Computed values

compound  symmetry  system  functional  cubic-to-harmonic force ratio in percent at classical thermal displacements  percentage contribution of four-phonon processes to the scattering of heat-carrying phonons  percentage contribution of tunneling to thermal conductivity
gupeiite (Fe₃Si)  -  T = 600 K  r2SCAN  20  8  11
CaAsP  Pm  at 600 K  r2SCAN  28  10  8
LaZrSbO6  P312  at 300 K  r2SCAN  14  4  4
CrON  C2/m  T = 600 K  r2SCAN  19  5  3
fergusonite NbDyO₄  -  T = 600 K  r2SCAN  20  13  22
CaAu₂S₄O₁₆  C2/m  T = 600 K  r2SCAN  18  25  27
Y₃BO₃S₃  P-1  T = 600 K  r2SCAN  19  12  26
GaPd₂Hf₂Sb  I-42d  T = 600 K  r2SCAN  20  6  5
orthorhombic InLaO₃  Pnma  T = 300 K  r2SCAN  17  11  12
Sr₆CdSnB₆O₁₈  R-3  T = 300 K  r2SCAN  14  9  22
W₃Ti  Fm-3m  T = 300 K  r2SCAN  8  4  0.00
Y₁₃Gd₃O₂₄  C2  T = 600 K  r2SCAN  21  4  16
Al₂SbP  P-4m2  T = 600 K  r2SCAN+rVV10  24  20  0.00
BaV4O9  P2/c  at 300 K  r2SCAN+U  16  8  12
ZnMg₃S₄  P-43m  T = 600 K  r2SCAN  29  17  4
Sr₂CuB₂O₆  C2/m  T = 300 K  r2SCAN  14  18  9
GaAuSe₂  P4₂/m  T = 300 K  r2SCAN+rVV10  21  12  3
Ca₃Se₂S  Immm  T = 600 K  r2SCAN+rVV10  24  15  4
Al₂MgTeO₆  C2/c  T = 300 K  r2SCAN  14  4  5
AgZn2AlS4  I-42m  at 600 K  r2SCAN  29  35  9
RuPS  P2₁/c  T = 300 K  r2SCAN  10  1  0.00
Sc₂Se₂S  C2/m  T = 600 K  r2SCAN  25  8  13
melilite-type MgBa₂Ge₂O₇  -  T = 300 K  r2SCAN  16  9  15
MgMn₂B₂O₆  R-3  T = 300 K  r2SCAN+U  14  14  10